Computed values

| crystal | space group | system | method | remark | result |
|---|---|---|---|---|---|
| 2×1 reconstruction of the Si0.5Ge0.5 (100) surface terminated with one hydrogen per dimerized atom | - | inhibitor layer of aniline (bound by aniline → C6H6N* + H*, opening a bond of the surface), lateral cell area: 1.22 nm² | r2SCAN+rVV10 | this method missed its lab check on layers' densities and losses; this layer may not form | reaction energy per additional molecule on increasing the coverage from 0 to 0.8 nm⁻² -0.52 eV; reaction energy per additional molecule on increasing the coverage from 0.8 to 1.6 nm⁻² -0.82 eV; reaction energy per additional molecule on increasing the coverage from 1.6 to 2.4 nm⁻² -0.34 eV; reaction energy per additional molecule on increasing the coverage from 2.4 to 3.3 nm⁻² -0.41 eV |
| aqueous conversion of [HfCl3(H2O)5]⁺ (dodecahedral, singlet) to [HfCl3(H2O)3]⁺ (octahedral, singlet) | - | balancing H2O in the liquid state | ωB97M-V/SMD//B3LYP-D4 with no outer waters | not checked against measurements | ΔG° at 25 °C -6.4 kJ mol⁻¹ |
| O(2×1)/Mo(110) with threefold-hollow adsorption at θ_O = 0.5 | - | C atom (in CH3O; bonded to 3 H and O) of reacted SiMe3(OMe) (split into C3H9Si (on O) and CH3O (on Mo)), coverage = 0.89/nm2 | PBEsol ΔSCF on r2SCAN+rVV10 geometries | its lab check passed, but had no case like this; other products may be lower | binding energy E_b of the carbon 1s level with respect to the Fermi energy after calibration to one experimental line 286.10 eV |
| atomic carbon overlayer on the iridium (111) surface | - | simulation cell of 1.03 nm² in the surface plane | r2SCAN+rVV10//rev-vdW-DF2 | - | average formation energy per adsorbate at a coverage of 1.0 nm⁻², relative to gas-phase CH4 and H2 1.40 eV; average formation energy per adsorbate at a coverage of 3.9 nm⁻², relative to gas-phase CH4 and H2 1.58 eV; average formation energy per adsorbate at a coverage of 5.8 nm⁻², relative to gas-phase CH4 and H2 1.82 eV; average formation energy per adsorbate at a coverage of 6.8 nm⁻², relative to gas-phase CH4 and H2 1.94 eV; average formation energy per adsorbate at a coverage of 7.8 nm⁻², relative to gas-phase CH4 and H2 2.09 eV; average formation energy per adsorbate at a coverage of 9.7 nm⁻², relative to gas-phase CH4 and H2 2.37 eV |
| hydrogenated amorphous silicon nitride (SiN:H) with 20% H (modelled as Si44N62H26) | - | one HF molecule, at one cell's bottleneck, in a ring of 7 Si and 7 N atoms, centred 0.88 Å from the nearest atom of the undisturbed glass, closest contact H to H 1.09 Å | transition-state theory on r2SCAN+rVV10 | not checked against measurements; the glass is a bond-switching model; may hold only below about 10^-1 Pa; for the intact gas, which may also react with the glass; uncertain by an order of magnitude or more; a real film may be far more permeable | base-10 logarithm of the gas permeability of that cell in mol/(m·s·Pa) at 25 °C in the dilute limit -52.6 |
| Pd_2 on clean TiN(100) | - | most favorable lying-down configuration | r2SCAN+rVV10 | - | smallest Pd-Pd separation within the cluster 2.65 Å; distance to the nearest surface N atom 2.04 Å; net atomic charge summed over the cluster, Bader method -0.65 e; cluster net spin magnetic moment from Hirshfeld analysis 0.0 μ_B; cluster/support interaction energy with the isolated cluster kept at its adsorbed geometry (positive for attraction) 4.90 eV |
| cubic aluminum phosphide (AlP) | No. 216 | shear displacement of 1/2[1-10] across the (110) slip plane | HSE06 on r2SCAN geometries | not checked against measurements | unstable stacking-fault energy, relaxed only along the normal 1774 mJ/m² |
| hydroxylated wurtzite ZnO(0001), with 5.6 bridging OH per nm² | - | C atom (in C2H5S; bonded to 3 H and C) of the adsorbed product of the step OH* + EtSH → SEt* + H2O, coverage 0.92 per nm² | r2SCAN ΔSCF on r2SCAN+rVV10 geometries | not checked against measurements; the slab has an unscreened polarization field; the product may have lower forms | E_b(C 1s) − E_b(1s of C bonded to 3 H and C in gaseous EtSH) -2.08 eV; initial-state part of the C 1s shift (relative to C bonded to 3 H and C in gaseous EtSH) -0.74 eV; final-state (screening) part of the C 1s shift (relative to C bonded to 3 H and C in gaseous EtSH) -1.34 eV |
| cubic gallium arsenide | - | Pd on the Ga site, μ_i = μ_i(pure element) for every species | r2SCAN with HSE06 band edges | a lower state may be missing; not checked against measurements | formation energy for E_F in the middle of the band gap 1.77 eV; equilibrium charge state for a mid-gap Fermi level 0.00 e |
| α-cristobalite SiO2(101) with 4.9 single Si-OH groups per nm² | - | etch step (*O)3SiF + HF(g) + H2O(g) → (*O)2SiF2 + *OH + H2O(g) (HF breaking the Si-O back bond, with H2O as the proton's relay), lateral cell area of 1.63 nm² | r2SCAN+rVV10 | - | ZPVE correction to the activation barrier from the adsorbed state -0.05 eV; ZPE(TS) − ZPE(separated reactants) 0.14 eV; ΔZPE for co-adsorbing both reactant molecules prior to reaction 0.19 eV; reaction ZPE change, ΔZPE_rxn (separated products minus separated reactants) 0.10 eV |
| amorphous mixed oxide of indium, gallium and zinc in the atomic proportions 2:1:3 | - | Zn atom (bonded to 4 O; 3.68 Å from the defect) at an O vacancy (charge 0; the missing O was bonded to 2 In and 2 Zn; nearest metals Zn at 1.6 Å, In at 1.7 Å, In at 2.4 Å, Zn at 2.4 Å and Zn at 3.7 Å) | r2SCAN | such values missed their lab check; a learned potential made the glass | ⁶⁷Zn quadrupolar coupling constant C_Q 19.6 MHz; quadrupole asymmetry parameter η 0.16 |
| molybdenum–cesium neutral-atom pair in isolation | - | lowest state found, referenced to the free atoms | scalar-relativistic CCSD(T) | not checked against measurements | interatomic potential at 1.4 Å 57.46 eV; interatomic potential at 1.5 Å 38.75 eV; interatomic potential at 1.6 Å 26.12 eV; interatomic potential at 1.8 Å 11.74 eV; interatomic potential at 2.2 Å 2.512 eV |
| wet-chemical oxidation of the Si-H bond in a Si(SiH3)F2-H cluster representing silicon by aqueous HO2⁻ | - | 3 additional explicit water molecules, 1 M etchant, stepwise oxidation | r2SCAN-D4/SMD//B3LYP-D4 | this method missed its lab check | overall free-energy barrier ΔG‡ (25 °C, largest climb from the reactants or any earlier minimum) 20.1 kJ mol⁻¹; lg(k/s⁻¹) per bond from Eyring theory at 25 °C and c(etchant) = 1 mol/L 9.3 |
| amorphous form of InGaZnO4 | - | O atom (bonded to 2 Ga and 1 Zn; 2.91 Å from the defect) at interstitial H (charge -1; as H on metal; nearest metals Ga at 1.6 Å, Ga at 2.6 Å, In at 2.7 Å, Zn at 2.9 Å and Ga at 3.0 Å) | LAK on r2SCAN geometries | such values missed their lab check; a learned potential made the glass; usually not the lowest form at this charge | electric quadrupole coupling constant C_Q of the O-17 nucleus 4.83 MHz |
| dissociation of adsorbed AlBr2I into adsorbed AlBr2 and an adsorbed I atom on Al-terminated γ-TiAl(110) | - | - | harmonic transition-state theory on RPBE//rev-vdW-DF2 | the saddle is mainly another motion than the bond's breaking | log10(k_f/s⁻¹) at 200 °C 11.7; log10(k_f/s⁻¹) at 300 °C 11.8; log10(k_f/s⁻¹) at 400 °C 11.8; log10(k_rev/s⁻¹) at 300 °C, per site at unit coverages 10.6; base-10 logarithm of the reactive sticking coefficient at 300 °C 0.0 |
| free-standing (111) slab of polar orthorhombic (Pca21) HfO2 with 8 cation layers | - | polar along c, each face carrying 4 H2O per 45 Å² surface cell | one-shot HSE06 on r2SCAN+rVV10 orbitals and geometries | not checked against measurements; some molecules are loosely bound and turn easily; sensitive to the arrangement of H | ionization potential change ΔI compared with the bare slab (bulk valence band top to vacuum level, both faces averaged) -1.53 eV |